First-principles data

Compound; Symmetry; System; Method; Ir isomer shift δ (vs. Ir metal) [mm/s]
CaCoIrB₂; No. 119; 193Ir Mössbauer spectrum; r²SCAN; 1.28
MgCm₂IrO₆; No. 14; 193Ir Mössbauer spectrum; r²SCAN; -1.14
NbRuRhIr; No. 47; 193Ir Mössbauer spectrum; r²SCAN; 1.17
Na₂IrAgH₆; No. 164; 193Ir Mössbauer spectrum; r²SCAN; 0.14